Relaxed structures from a DFT study of interstitial H in amorphous In-Ge oxide (In:Ge = 5:1)

They can include metastable forms and reference structures, such as a clean host or a free molecule. Learned potentials proposed many of the starting structures, and made any amorphous part.

A periodic cell (Ge10HIn50O95, charge -1), relaxed in r2SCAN:
156
Lattice="12.7206 0 0 0 12.7206 0 0 0 12.7206" pbc="T T T"
O 3.983 5.394 0.097
In 5.018 3.126 0.206
O 8.116 6.928 0.27
O 9.612 4.514 0.366
In 6.013 6.284 0.457
O 4.742 11.686 0.543
Ge 9.944 12.102 0.673
O 11.739 6.798 0.837
O 0.68 9.626 0.75
In 0.379 11.88 0.791
Ge 9.98 2.753 0.895
O 6.674 4.315 0.909
In 6.791 12.352 0.91
O 5.795 8.292 1.021
In 11.345 8.923 0.978
O 0.455 1.228 1.102
In 7.941 8.982 1.171
O 10.42 0.946 1.357
In 9.727 6.168 1.632
O 11.18 11.051 1.563
O 8.459 2.386 1.727
O 1.387 4.003 1.816
O 8.638 11.397 1.809
O 3.039 0.552 1.866
In 3.052 5.388 1.923
O 11.277 3.303 1.98
O 4.197 3.408 2.11
Ge 7.582 3.76 2.308
O 9.507 8.146 2.341
O 3.741 9.867 2.381
O 5.314 6.146 2.569
O 2.674 7.337 2.602
In 1.72 9.276 2.666
In 11.933 1.478 2.778
O 0.834 11.339 2.912
In 4.161 11.865 2.916
O 6.181 12.194 2.923
In 2.737 2.283 3.03
O 8.569 5.022 3.019
In 4.978 8.233 3.007
O 12.147 8.771 3.014
In 12.548 4.627 3.094
O 7.121 9.108 3.345
O 10.978 6.17 3.545
O 6.532 3.122 3.592
In 11.488 10.799 3.762
In 7.812 11.108 3.753
In 5.088 4.579 3.903
O 0.917 1.76 3.978
O 3.037 4.751 4.022
O 11.201 0.139 4.142
Ge 12.203 7.455 4.248
In 8.742 8.092 4.349
O 0.598 6.074 4.386
O 3.471 0.934 4.552
O 9.68 10.035 4.598
In 1.472 12.445 4.614
O 11.724 3.606 4.706
In 2.585 6.737 4.739
O 1.294 8.476 4.699
O 3.064 11.049 4.74
O 9 2.749 4.942
In 9.83 4.651 4.914
O 8.084 12.719 4.923
O 4.487 7.71 4.961
In 7.138 1.785 5.164
O 5.565 10.506 5.533
In 9.886 0.908 5.585
O 8.809 6.417 5.567
O 12.717 11.048 5.574
O 11.531 8.121 5.744
O 5.667 5.133 5.829
In 0.359 2.528 5.97
H 2.339 2.982 6.05
Ge 3.939 10.816 6.209
O 5.474 2.356 6.331
O 8.005 9.002 6.369
In 0.584 9.249 6.473
O 1.27 0.544 6.565
In 3.336 1.454 6.646
O 2.982 6.236 6.755
In 4.957 6.923 6.836
Ge 6.593 9.88 6.842
O 11.4 1.577 6.896
In 10.062 9.611 6.878
O 10.085 11.769 6.919
O 2.816 9.65 7.012
O 8.233 1.387 7.146
Ge 5.914 3.909 7.064
O 10.194 4.659 7.244
In 12.153 12.308 7.242
O 4.101 12.152 7.368
O 0.469 3.984 7.491
O 7.57 4.196 7.594
O 5.37 8.927 7.648
In 8.599 6.38 7.702
O 6.875 11.193 7.926
O 11.9 9.911 8.016
Ge 11.679 4.509 8.193
In 1.754 5.658 8.24
O 9.962 7.914 8.222
O 1.178 7.977 8.182
In 9.109 2.856 8.301
O 6.515 6.611 8.259
In 8.579 12.408 8.333
O 4.927 4.209 8.449
O 2.72 1.849 8.637
Ge 2.634 8.918 8.649
O 12.416 5.973 8.79
O 3.692 7.647 9.221
In 11.844 7.934 9.154
In 5.169 11.887 9.279
O 12.509 12.452 9.318
O 10.961 3.501 9.456
O 9.427 10.868 9.537
O 9.587 1.107 9.556
In 5.842 8.185 9.659
O 2.212 10.212 9.693
In 1.764 0.327 9.908
In 6.557 4.915 9.855
O 8.575 5.863 9.923
In 3.629 3.128 9.961
O 2.584 4.962 9.982
O 7.022 12.647 9.998
O 8.079 3.335 10.191
O 7.737 8.749 10.208
In 11.341 10.889 10.203
O 3.801 0.187 10.433
O 5.403 10.149 10.415
In 11.367 1.299 10.599
O 12.243 9.17 10.813
O 0.593 1.822 10.889
O 5.396 3.521 10.94
In 7.8 10.735 10.85
In 9.832 4.46 11.014
O 5.613 6.536 11.016
O 10.958 6.514 10.967
In 7.856 1.508 11.17
In 3.303 6.538 11.2
In 9.063 7.567 11.169
O 1.127 7.038 11.516
In 1.525 9.435 11.571
O 10.028 2.37 11.88
O 1.711 11.783 11.898
O 12.462 4.454 11.994
Ge 12.404 6.185 12.012
O 3.339 8.52 11.998
O 11.274 12.144 11.96
O 3.063 2.418 12.108
O 8.61 12.472 12.216
O 9.696 9.22 12.418
In 3.393 0.303 12.517
In 4.879 9.773 12.53
O 6.3 1.411 12.648
In 1.01 2.907 12.655
O 6.956 10.382 12.7

A periodic cell (Ge10HIn50O95, charge -1), relaxed in HSE06:
156
Lattice="12.7206 0 0 0 12.7206 0 0 0 12.7206" pbc="T T T"
O 3.961 5.433 0.11
In 5.024 3.093 0.223
O 8.099 6.911 0.279
O 9.638 4.508 0.377
In 5.995 6.275 0.46
O 4.735 11.658 0.515
O 0.663 9.609 0.749
Ge 9.935 12.102 0.67
O 11.716 6.805 0.831
In 0.365 11.852 0.79
Ge 9.985 2.753 0.908
O 6.665 4.306 0.917
In 6.78 12.329 0.89
O 5.785 8.291 1.011
In 11.33 8.913 1
O 0.47 1.196 1.097
In 7.928 8.96 1.171
O 10.423 0.944 1.338
In 9.713 6.164 1.634
O 11.171 11.048 1.556
O 8.468 2.398 1.737
O 1.398 3.971 1.847
O 8.636 11.413 1.8
O 3.085 0.556 1.88
In 3.041 5.377 1.931
O 11.282 3.27 2.006
O 4.19 3.411 2.107
Ge 7.581 3.762 2.311
O 9.482 8.124 2.354
O 3.727 9.864 2.414
O 5.359 6.149 2.569
O 2.721 7.34 2.584
In 1.721 9.264 2.665
In 11.947 1.433 2.752
O 0.832 11.346 2.913
In 4.17 11.841 2.901
O 6.176 12.17 2.893
In 2.742 2.28 3.036
O 8.575 5.012 3.017
In 4.952 8.217 2.984
O 12.147 8.77 3.018
In 12.55 4.593 3.107
O 7.126 9.138 3.332
O 10.972 6.152 3.537
O 6.537 3.142 3.604
In 7.823 11.13 3.732
In 11.501 10.807 3.76
In 5.104 4.607 3.904
O 0.896 1.772 3.976
O 3.065 4.782 4.021
O 11.172 0.135 4.117
Ge 12.161 7.428 4.205
O 0.626 6.124 4.264
In 8.704 8.109 4.346
O 3.44 0.995 4.587
O 9.703 10.027 4.587
In 1.479 12.469 4.614
In 2.598 6.759 4.73
O 1.366 8.512 4.682
O 11.739 3.678 4.762
O 3.09 11.117 4.753
O 8.08 0.024 4.895
In 9.822 4.662 4.926
O 4.518 7.68 4.944
O 9.014 2.758 4.965
In 7.158 1.811 5.18
In 9.885 0.901 5.58
O 8.81 6.435 5.561
O 5.556 10.523 5.565
O 0.005 11.065 5.564
O 11.575 8.103 5.718
O 5.654 5.121 5.845
In 0.348 2.539 5.981
H 2.307 3.009 6.091
Ge 3.942 10.859 6.226
O 5.502 2.356 6.349
O 8.008 9.046 6.341
In 0.602 9.253 6.424
O 1.269 0.55 6.567
In 3.314 1.475 6.669
O 2.979 6.25 6.75
In 4.96 6.92 6.826
In 10.072 9.613 6.834
Ge 6.595 9.889 6.849
O 11.411 1.554 6.865
O 10.087 11.764 6.924
O 2.836 9.694 7.031
Ge 5.93 3.907 7.074
O 8.265 1.379 7.153
In 12.158 12.306 7.236
O 10.189 4.687 7.26
O 4.118 12.181 7.386
O 0.443 3.998 7.513
O 7.589 4.186 7.577
O 5.404 8.9 7.643
In 8.598 6.373 7.7
O 6.885 11.19 7.938
O 11.902 9.9 7.959
O 1.185 7.987 8.133
Ge 11.663 4.537 8.212
In 1.742 5.669 8.223
O 6.518 6.591 8.248
O 9.961 7.914 8.174
In 9.098 2.856 8.318
In 8.591 12.404 8.338
O 4.968 4.183 8.474
Ge 2.626 8.921 8.642
O 2.741 1.856 8.673
O 12.414 5.999 8.793
In 11.844 7.963 9.084
O 3.693 7.669 9.219
In 5.173 11.892 9.293
O 12.512 12.442 9.312
O 10.933 3.529 9.46
O 9.591 1.112 9.564
In 5.86 8.169 9.644
O 9.43 10.886 9.561
O 2.172 10.172 9.711
In 1.75 0.347 9.927
In 6.545 4.915 9.875
O 8.552 5.852 9.937
In 3.623 3.164 9.973
O 2.6 4.997 9.954
O 7.023 12.638 10.002
O 8.054 3.316 10.198
O 7.749 8.727 10.222
In 11.344 10.894 10.197
O 3.767 0.126 10.443
O 5.428 10.137 10.396
In 11.35 1.282 10.629
O 12.219 9.159 10.76
In 7.793 10.716 10.837
O 0.564 1.811 10.906
O 5.364 3.555 10.976
In 9.793 4.451 11.023
O 5.607 6.542 11.015
O 10.931 6.458 10.99
In 7.861 1.488 11.172
In 3.298 6.555 11.202
In 9.062 7.545 11.192
O 1.107 7.047 11.527
In 1.494 9.393 11.57
O 10.024 2.376 11.892
O 1.689 11.779 11.914
O 12.531 4.462 12.04
Ge 12.391 6.181 12.018
O 3.33 8.531 11.989
O 11.259 12.132 11.954
O 3.061 2.389 12.112
O 8.608 12.463 12.214
O 9.692 9.178 12.447
In 3.368 0.27 12.524
In 4.891 9.757 12.492
O 6.314 1.399 12.648
In 1.023 2.886 12.671
O 6.967 10.367 12.69

A periodic cell (Ge10HIn50O95, charge -1), relaxed in r2SCAN:
156
Lattice="12.7206 0 0 0 12.7206 0 0 0 12.7206" pbc="T T T"
In 4.944 3.248 0.013
O 3.977 5.439 0.017
O 8.15 7.003 0.25
O 9.624 4.531 0.446
In 6.027 6.373 0.356
O 6.692 4.38 0.591
O 4.757 11.715 0.666
Ge 9.93 12.104 0.743
O 0.7 9.632 0.816
O 11.757 6.846 0.884
In 0.411 11.885 0.858
In 6.789 12.429 0.927
Ge 9.957 2.752 0.979
O 5.826 8.361 0.992
O 0.367 1.224 1.137
In 11.36 8.957 1.053
In 7.966 9.052 1.152
O 10.293 0.936 1.508
In 9.713 6.221 1.627
O 8.34 2.453 1.656
O 11.167 11.063 1.665
O 1.339 4.068 1.814
O 8.59 11.343 1.84
O 3.009 0.603 1.916
O 4.108 3.432 1.909
In 3.097 5.361 1.879
O 11.19 3.279 2.137
Ge 7.474 3.908 2.089
O 5.422 6.133 2.424
O 9.508 8.19 2.369
O 3.805 9.911 2.48
O 2.819 7.343 2.592
In 1.777 9.287 2.744
In 11.893 1.422 2.833
O 8.434 5.114 2.941
In 4.188 11.945 2.945
In 4.973 8.196 2.951
O 0.851 11.369 2.952
O 6.231 12.55 3.023
In 2.791 2.4 3.097
O 12.204 8.76 3.1
In 12.55 4.532 3.188
O 6.389 3.289 3.334
O 7.098 9.156 3.351
O 10.88 6.123 3.553
In 11.507 10.829 3.836
In 7.861 11.082 3.806
O 0.871 1.905 3.967
O 3.121 4.721 3.992
In 5.201 4.879 4.036
O 0.613 6.171 4.234
Ge 12.036 7.364 4.199
O 11.168 0.157 4.259
In 7.012 1.57 4.395
In 8.67 8.075 4.362
O 3.393 1.048 4.616
O 9.719 9.971 4.63
In 1.49 12.538 4.606
In 2.617 6.712 4.722
O 8.847 2.682 4.766
O 4.765 7.227 4.836
O 1.661 8.582 4.758
O 3.12 11.177 4.767
O 11.633 3.712 4.855
In 9.666 4.582 4.857
O 8.101 12.649 4.999
O 8.736 6.385 5.578
O 5.557 10.498 5.585
O 0.022 11.036 5.577
In 9.8 0.998 5.675
O 11.615 8.042 5.756
O 5.705 2.042 5.917
In 0.307 2.522 6.022
O 5.742 4.883 6.015
H 2.186 3.023 6.071
Ge 3.956 10.94 6.25
O 8.015 8.988 6.362
In 0.653 9.23 6.406
O 1.228 0.536 6.543
O 3.014 6.234 6.744
In 3.281 1.566 6.764
In 5.04 6.753 6.857
In 10.098 9.631 6.857
Ge 6.597 9.845 6.871
O 11.386 1.573 6.954
Ge 5.881 3.398 6.982
O 10.092 11.748 6.963
O 2.887 9.745 7.071
O 8.367 1.399 7.237
O 10.014 4.658 7.316
In 12.153 12.293 7.268
O 4.134 12.253 7.414
O 0.365 4.065 7.465
O 5.428 8.781 7.608
In 8.647 6.458 7.743
O 4.409 3.122 7.884
O 7.209 3.86 8.022
O 11.963 9.882 7.953
O 6.887 11.118 8.002
Ge 11.575 4.559 8.181
In 1.677 5.683 8.169
O 1.236 7.984 8.17
O 9.971 7.989 8.24
O 6.555 6.5 8.307
In 8.594 12.411 8.363
In 9.061 2.847 8.477
O 2.334 1.692 8.713
O 12.329 6.035 8.746
Ge 2.655 8.969 8.669
In 11.895 8.016 9.118
O 3.71 7.704 9.257
In 5.162 11.956 9.302
O 12.421 12.393 9.389
O 10.963 3.517 9.473
In 5.848 8.183 9.645
O 9.401 10.871 9.592
O 9.542 1.09 9.719
O 2.188 10.236 9.737
O 2.649 4.982 9.829
In 3.451 2.999 9.855
In 6.693 4.896 9.912
O 8.677 5.873 9.916
In 1.699 0.187 10.031
O 7.016 12.677 10.013
O 7.73 8.738 10.229
In 11.267 10.881 10.345
O 8.178 3.393 10.45
O 5.404 10.175 10.401
O 3.806 0.229 10.486
In 11.364 1.286 10.647
O 5.28 3.559 10.676
O 12.268 9.182 10.829
In 7.723 10.743 10.814
O 0.565 1.751 11.008
O 5.644 6.532 10.967
O 10.989 6.548 11.021
In 9.973 4.482 11.114
In 3.297 6.539 11.127
In 7.85 1.512 11.233
In 9.119 7.606 11.159
O 1.155 7.051 11.533
In 1.538 9.426 11.625
O 10.18 2.401 11.992
O 3.007 2.451 12.046
O 12.444 4.492 12.011
O 3.367 8.534 12.013
O 1.767 11.77 11.984
Ge 12.427 6.229 12.062
O 11.25 12.133 12.076
O 8.585 12.533 12.314
O 9.747 9.277 12.431
In 4.877 9.832 12.521
In 3.453 0.383 12.574
O 6.181 1.438 12.597
In 0.971 2.905 12.709
O 6.945 10.455 12.689

A periodic cell (Ge10HIn50O95, charge -1), relaxed in HSE06:
156
Lattice="12.7206 0 0 0 12.7206 0 0 0 12.7206" pbc="T T T"
In 0.982 2.886 0.015
In 4.941 3.227 0.011
O 3.966 5.459 0.018
In 6.017 6.369 0.346
O 8.14 7 0.254
O 9.626 4.528 0.47
O 6.679 4.378 0.589
O 4.743 11.672 0.632
O 0.687 9.616 0.805
Ge 9.919 12.113 0.756
O 11.751 6.851 0.888
In 0.403 11.861 0.876
In 6.772 12.404 0.897
Ge 9.959 2.755 0.999
O 5.825 8.358 0.979
In 11.351 8.95 1.076
In 7.969 9.046 1.142
O 0.397 1.195 1.153
O 10.297 0.94 1.512
In 9.711 6.225 1.626
O 8.35 2.474 1.686
O 11.173 11.066 1.664
O 1.352 4.042 1.849
O 8.601 11.311 1.818
O 4.091 3.416 1.889
In 3.098 5.336 1.878
O 3.075 0.594 1.958
O 11.21 3.263 2.139
Ge 7.476 3.931 2.081
O 5.45 6.129 2.417
O 9.497 8.18 2.372
O 3.798 9.873 2.503
O 2.83 7.318 2.58
In 1.777 9.264 2.729
In 11.91 1.411 2.824
O 8.435 5.127 2.936
In 4.967 8.167 2.931
In 4.219 11.878 2.905
O 0.876 11.361 2.953
O 6.237 12.494 2.981
In 2.81 2.399 3.125
O 12.216 8.758 3.099
In 12.557 4.523 3.192
O 6.396 3.315 3.328
O 7.107 9.171 3.343
O 10.89 6.12 3.542
In 11.524 10.845 3.828
In 7.866 11.098 3.773
O 0.861 1.9 3.974
O 3.156 4.726 3.987
In 5.221 4.906 4.045
O 11.16 0.158 4.234
O 0.628 6.186 4.187
Ge 12.038 7.355 4.177
In 7.072 1.627 4.388
In 8.661 8.097 4.355
O 9.742 9.974 4.613
In 1.509 12.562 4.609
O 3.347 1.138 4.706
In 2.626 6.702 4.709
O 1.718 8.591 4.742
O 8.885 2.715 4.793
O 4.78 7.201 4.823
O 3.171 11.249 4.768
O 11.648 3.759 4.871
In 9.682 4.612 4.859
O 8.142 12.69 4.913
O 8.756 6.413 5.572
O 5.565 10.52 5.62
O 0.039 11.055 5.553
In 9.82 1 5.67
O 11.655 8.04 5.731
O 5.782 2.037 5.906
In 0.292 2.545 6.032
O 5.722 4.868 6.029
H 2.106 3.071 6.132
O 8.024 9.027 6.335
Ge 3.971 10.976 6.261
In 0.678 9.246 6.351
O 1.228 0.517 6.562
O 3.009 6.236 6.736
In 3.207 1.566 6.813
In 5.035 6.743 6.847
In 10.111 9.646 6.807
O 11.409 1.548 6.928
Ge 6.607 9.849 6.881
Ge 5.867 3.376 6.976
O 10.096 11.746 6.973
O 2.908 9.78 7.079
O 8.418 1.392 7.246
O 9.996 4.693 7.346
In 12.163 12.281 7.275
O 4.146 12.268 7.439
O 0.315 4.099 7.49
O 5.46 8.754 7.595
In 8.654 6.483 7.745
O 4.397 3.07 7.867
O 11.985 9.894 7.875
O 6.906 11.107 8.021
O 7.167 3.816 8.052
In 1.655 5.69 8.149
O 1.248 7.991 8.114
Ge 11.544 4.603 8.222
O 9.982 8.013 8.192
O 6.561 6.482 8.284
In 8.607 12.413 8.372
In 9.039 2.856 8.493
Ge 2.654 8.964 8.652
O 2.32 1.707 8.771
O 12.316 6.074 8.776
In 11.911 8.071 9.03
O 3.714 7.713 9.247
In 5.149 11.96 9.319
O 12.405 12.382 9.406
O 10.924 3.547 9.488
In 5.861 8.156 9.624
O 9.397 10.897 9.625
O 9.527 1.104 9.736
O 2.159 10.185 9.748
O 2.649 5.013 9.8
In 3.436 3.039 9.852
In 6.681 4.892 9.904
O 8.652 5.873 9.914
O 7.003 12.666 10.017
In 1.666 0.213 10.077
O 7.741 8.709 10.217
O 5.422 10.154 10.376
In 11.249 10.891 10.384
O 3.768 0.159 10.509
O 8.148 3.382 10.465
In 11.334 1.282 10.678
O 5.248 3.583 10.681
O 12.243 9.176 10.769
In 7.69 10.713 10.772
O 0.522 1.746 11.041
O 5.642 6.53 10.957
In 9.915 4.476 11.133
In 3.285 6.547 11.125
O 10.944 6.469 11.078
In 7.833 1.497 11.233
In 9.119 7.588 11.176
O 1.131 7.058 11.539
In 1.509 9.383 11.616
O 3.001 2.42 12.045
O 10.176 2.418 12.012
O 3.357 8.534 11.999
O 1.737 11.773 12.004
O 12.519 4.492 12.059
Ge 12.415 6.216 12.075
O 11.218 12.135 12.088
O 8.569 12.562 12.347
O 9.76 9.238 12.442
In 4.889 9.804 12.479
In 3.428 0.357 12.593
O 6.174 1.429 12.594
O 6.957 10.441 12.66
